First-principles data

| Crystal | Space group | System | Method | Remark | Lowest resonant phonon-scattering frequency (sharp or broad, from the scattering phase shifts) [THz] |
|---|---|---|---|---|---|
| cubic AsB | - | Cr substitutional on B, neutral, 3 unpaired electrons | r2SCAN + T-matrix | not checked against measurements; leaves out scattering by the defect's spin or reorientation; rough, as an atom is too loosely held to be harmonic | 0.91 |
| hexagonal GaN | - | Sn substitutional on Ga, charge +1 | r2SCAN + T-matrix | not checked against measurements; the defect's scattering is probably a little low; a charged defect's resonance can depend on the cell's size | 4.1 |
| zincblende AsGa | F-43m | O substitutional on As, neutral, 1 unpaired electron, O relaxed off the site | r2SCAN + T-matrix | not checked against measurements; leaves out scattering by the defect's spin or reorientation | 3.5 |
| alpha-Ga2O3 | R-3c | B substitutional on Ga, neutral, B relaxed off the site | HSE06 (partly with r2SCAN force constants) + T-matrix | not checked against measurements; the change in the bonds probably reaches beyond the atoms calculated | 3.2 |
| alpha-Al2O3 | R-3c | interstitial Ni, charge +2, 2 unpaired electrons | r2SCAN + T-matrix | not checked against measurements; the defect's scattering is probably a little low; a charged defect's resonance can depend on the cell's size; leaves out scattering by the defect's spin or reorientation | 6.1 |
| 4H-CSi | - | Y substitutional on C, 4H polytype, quasi-cubic (k) C site, charge +3, Y relaxed off the site, like an interstitial beside a vacancy | r2SCAN + T-matrix | not checked against measurements; the defect's scattering is probably a little low; a charged defect's resonance can depend on the cell's size | 3.9 |
| rutile O2Sn | - | Cu substitutional on Sn, charge -1, 2 unpaired electrons | HSE06 (partly with r2SCAN force constants) + T-matrix | not checked against measurements; the defect's scattering is probably a little low; a charged defect's resonance can depend on the cell's size; leaves out scattering by the defect's spin or reorientation | 4.5 |
| diamond-cubic Ge | Fd-3m | Rh on a lattice site, charge -1 | PBEsol (partly with r2SCAN force constants) + T-matrix | not checked against measurements; rough, as its electronic state depends on the k-points; the host's gap nearly or wholly closes in this functional; the force constants are rough; sensitive to a small gap between the defect's levels | 0.70 |
| zinc-blende AlAs | F-43m | Cr on Al's site, charge -1, 4 unpaired electrons | PBEsol (partly with r2SCAN force constants) + T-matrix | not checked against measurements; the defect's scattering is probably a little low; a charged defect's resonance can depend on the cell's size; leaves out scattering by the defect's spin or reorientation; from a small supercell, whose images affect the defect strongly; sensitive to a small gap between the defect's levels | 1.5 |
| C | Fd-3m | Y on C's site, neutral, 1 unpaired electron | r2SCAN + T-matrix | not checked against measurements; leaves out scattering by the defect's spin or reorientation; rough, as a distortion around the defect is nearly unstable | 2.1 |
| B4 OZn | - | F substitutional on O, charge +1 | r2SCAN + T-matrix | not checked against measurements; the defect's scattering is probably a little low; a charged defect's resonance can depend on the cell's size | 5.6 |
| zincblende SeZn | - | F substitutional on Se, charge +1, F relaxed off the site | HSE06 (partly with r2SCAN force constants) + T-matrix | not checked against measurements; the defect's scattering is probably a little low; a charged defect's resonance can depend on the cell's size | 2.9 |
| zincblende GeSi | F-43m | Zr substitutional on Si, ordered model, neutral, Zr relaxed off the site | r2SCAN + T-matrix | not checked against measurements; the real, disordered material conducts heat much less well | 2.0 |
| zincblende AsIn | - | interstitial Li atom, charge +1 | HSE06 (partly with r2SCAN force constants) + T-matrix | not checked against measurements; the defect's scattering is probably a little low; a charged defect's resonance can depend on the cell's size | 2.4 |
| zincblende InP | F-43m | P vacancy, charge +1 | HSE06 (partly with r2SCAN force constants) + T-matrix | not checked against measurements; the defect's scattering is probably a little low; a charged defect's resonance can depend on the cell's size; a lower structure may have been missed; this charge state may not be the stable one | 1.1 |
| MgO | Fm-3m | interstitial N, charge -1 | r2SCAN + T-matrix | not checked against measurements; the defect's scattering is probably a little low; a charged defect's resonance can depend on the cell's size; rough, as an atom is too loosely held to be harmonic | 2.8 |